First-principles data

- gaseous MoCl(NH2)⁻, sextet, anion of: amidochloromolybdenum: ωB97M-V//ωB97X-D3(BJ) (remark: a ground state's spin is unsure) electronic energy of the quartet relative to the sextet 0.06 eV
- Li9Al4 (C2/m), structure optimized with r2SCAN, axes chosen so that a > c > b: LAK + Boltzmann transport with a constant mean free path (remark: the same calculation in r2SCAN missed its lab check) apparent carrier density from the size of the mean Hall coefficient at 295 K 7.04 ×10²² cm⁻³, Hall mobility at 295 K per nm of mean free path 0.411 cm²/(V s)
- SiF2_ads on molybdenum (110): detailed balance with unit sticking on r2SCAN+rVV10//rev-vdW-DF2 (remark: the same calculation in rev-vdW-DF2 missed its lab check on binding energies) log10 of the desorption rate constant in s⁻¹ (200 °C) -13.4, log10 of the desorption rate constant in s⁻¹ (300 °C) -8.2, log10 of the desorption rate constant in s⁻¹ (400 °C) -4.6
- a-InGaZnO4 (6.9 OH/nm²), surface Zn atom (bonded to 3 O, and to Cl of the adsorbate; 0.8 Å below the adsorbate-free surface's top heavy atom) beside intact adsorbed AlMe2Cl, adsorbed at a surface density of 0.86 × 10¹⁴ per cm²: r2SCAN ΔSCF on r2SCAN+rVV10 geometries (remark: its lab check passed, but had no case like this; one small patch, and a learned potential made the glass; the surface is metastable, as it has a lower form; a bond of the surface opens) core-level Zn 2p3/2 binding-energy shift (relative to the substrate's own line) 0.69 eV, initial-state part of the Zn 2p3/2 shift (relative to the substrate's own line) 0.44 eV, final-state (screening) part of the Zn 2p3/2 shift (relative to the substrate's own line) 0.25 eV
- zinc-blende gallium monoarsenide, lithium at an interstitial site, charge +1, atom: As with 4 Ga at 2.48 to 2.50 Å and 1 Li at 2.50 Å, 2.5 Å from the defect: PBEsol ΔSCF on r2SCAN geometries (remark: such values missed their lab check; one k-point can split like atoms by about 0.3 eV) core-level As 3d binding-energy shift (relative to the perfect crystal) 0.32 eV
- oxygen vacancy close to the interface between amorphous Al2O3 and (-201) β-Ga2O3, 0.7 Å into the amorphous Al2O3 from interface 2, total charge 0, reaction: the O vacancy + H2 → 2 H on its cations: r2SCAN (remark: one path at one site in one model; not checked against measurements) forward barrier 0.25 eV, reverse barrier 1.79 eV, reaction energy (final less initial state) -1.55 eV
- dication [Pt(C2H3N3)(H2O)3]²⁺ in water, square planar, singlet, ligand bound by 1 ring N, protonated at ring N; ligand, in any protonation state: 1,2,4-triazole: ωB97M-V/SMD//B3LYP-D4 with no outer waters intrinsic atomic orbital charge on Pt 0.93 e, intrinsic atomic orbital charge on the 1,2,4-triazole ligand 0.39 e, mean intrinsic atomic orbital charge per water ligand 0.23 e, intrinsic atomic orbital charge on the most positive H 0.459 e
- copper (Fm-3m), fluorine at an interstitial site, minimum-energy configuration, F uptake from F2 gas: RPBE on rescaled r2SCAN geometries (remark: not checked against measurements) solution energy (without zero-point energy) 0.42 eV, solution energy (with zero-point energy from r2SCAN) 0.46 eV